First-principles data

At the HSE06 on r²SCAN geometries level, an H atom (neighbours Zn at 1.76 Å (which has 2 O), In at 1.98 Å (5 O); nearest O at 2.57 and 2.75 Å) at an O vacancy holding one H (charge -1; as H on metal; the missing O was bonded to 2 In and 2 Zn; nearest metals Zn at 1.5 Å, In at 2.1 Å, In at 2.2 Å, Zn at 2.4 Å and In at 3.4 Å) in amorphous multicomponent oxide with In, Ga and Zn cations in a mole ratio of 2:1:1 (remark: such values missed their lab check, which had only other elements; a learned potential made the glass; it may ionize in a larger cell; metals trap two of the electrons, and in HSE06 such forms are almost never as stable as charge +1) shows a C_Q(²H) of -0.032 MHz and a η<sub>Q</sub> of 0.86.
According to HSE06, yttrium replacing lead in antiferroelectric PZO (Wyckoff letter h, multiplicity 4, 8-fold coordinated by O, mean bond length 2.73 Å) has a shortest Y–O bond length, q = +1 of 2.32 angstrom, an off-center distance of the Y dopant, charge state +1 of 0.11 angstrom, a shortest Y–O bond length, q = -1 of 2.24 angstrom and an off-center distance of the Y dopant, charge state -1 of 0.11 angstrom.
According to r2SCAN, interstitial fluorine in amorphous InGaZnO<sub>4</sub> (fluoride site at q = -1, bond lengths F–Ga 1.90 Å and F–Zn 2.07 Å, E<sub>F</sub> at the CBM, referenced to ½F<sub>2</sub>) (remark: a learned potential made the glass; not checked against measurements; one site in one model) has an E<sub>form</sub>, charge state -1 of -3.07 eV.
According to scalar-relativistic CCSD(T), an isolated neutral O–Rb atom pair (state: lowest found, energy reference: free atoms) (remark: not checked against measurements) has an interaction energy at a separation of 1.6 Å of 0.913 eV, an interaction energy at a separation of 1.8 Å of -1.345 eV and an interaction energy at a separation of 2 Å of -2.401 eV.
At the transition-state theory on RPBE with r²SCAN+rVV10's prefactor level, one adsorbed Al atom at an A-type step (square microfacet) of Al(111) with an alternating Al–Ge step edge (remark: the same calculation in r2SCAN+rVV10 missed its lab check on barriers; the adatom is metastable, as it's lower once it enters or rearranges the surface; the added element's arrangement is assumed; the prefactor is assumed, and may be tenfold off) shows an interlayer mass-transport rate per path, exchange mechanism, downward, at 25 °C of 2.3e+10 s⁻¹ and an interlayer mass-transport rate per path, exchange mechanism, downward, at 100 °C of 6.2e+10 s⁻¹.
At the HSE06 level, a defect pair of oxygen replacing carbon and a silicon vacancy in 3C-silicon carbide (space group F-43m, no. 216) (3C polytype, charge 0, spin 1, about C3v symmetry, nucleus: Si with 4 C at 1.83 to 1.91 Å, 1.83 Å from the atom with the most spin, mean of 3 alike) shows an integrated spin magnetization in the atom's Voronoi volume of 0.003 electrons, a l = 0 projected spin population in the atom's PAW sphere of -0.003 electrons, an atomic p spin population ρ<sub>p</sub> (PAW sphere) of -0.006 electrons and an integrated d spin density inside the atomic PAW sphere of 0.007 electrons.
At the r²SCAN+rVV10 level, a substrate-free ZrO<sub>2</sub> film with a thickness of 2 cation layers, cut parallel to the (111) plane of the polar Pca21 crystal (P ∥ c, F⁻(ads) on the P+ face and substitutional F_O on the P− face, 1 of each per 46 Å² cell) (remark: not checked against measurements) shows a diagonal component of the surface stress tensor along the 7.17 Å cell edge (tension positive) of 3.36 N/m, a surface stress ⊥ 7.17 Å cell edge (+ tensile, − compressive) of 2.79 N/m and a shear surface stress abs(f<sub>12</sub>) (axis 1 along the 7.17 Å lattice vector) of 0.07 N/m.
At the HSE06 on r²SCAN+rVV10 geometries level, a free-standing (110) film of 4 cation layers cut from polar orthorhombic (Pca21) HfO2 (polar axis c, bare) (remark: not checked against measurements; the k-mesh can miss a band edge) shows an average ionization potential of the two surfaces of 6.72 eV, a mean of the top- and bottom-surface EAs of 1.56 eV and a calculated E<sub>g</sub> (counting any surface states) of 5.16 eV.
At the HSE06 + one-dimensional multiphonon theory level, the manganese interstitial in diamond cubic silicon (space group Fd-3m, no. 227) (N↑ − N↓ equivalent to 5 μB at q = +2 and 4 μB at q = +1) (remark: the carrier changes its orbital on the way; other routes probably dominate; such values missed their lab check badly, and real capture can be far faster) shows a direct multiphonon hole capture cross-section at room temperature, charge state +1 of 7.4e-19 cm², a direct multiphonon hole capture cross-section at 150 K, charge state +1 of 4.6e-20 cm², a direct multiphonon hole capture cross-section at 450 K, charge state +1 of 4.2e-18 cm², a direct multiphonon hole capture coefficient at room temperature for the defect in charge state +1 of 1.1e-11 cm³/s and an activation energy of the hole capture cross section near 300 K for charge state +1 of 0.11 eV.
According to r²SCAN+rVV10, a single Mg atom on unsupported monolayer hexagonal BN with a six-atom ring hole passivated by 6 H, one per rim atom (remark: not checked against measurements) has an energy barrier for passing through the monolayer from the landing site of 1.90 eV.
According to r2SCAN, an O atom (bonded to 4 In at 2.11 to 2.38 Å) in amorphous multicomponent oxide with In, Ga and Zn cations in a mole ratio of 5:1:3 (sample 2, generated by quenching, no defect introduced) (remark: such values missed their lab check; a learned potential made the glass) has a ¹⁷O C_Q of 3.05 MHz and a η<sub>Q</sub> of 0.45.
According to PBEsol, interstitial H at the Σ11 (113)[1-10] symmetric tilt grain boundary in L12 Al3Sc (solute coverage of one atom per 1.11 nm²) (remark: not checked against measurements) has an interstitial segregation energy from bulk Al<sub>3</sub>Sc at the lowest-energy segregation site (negative if exothermic) of -0.67 eV.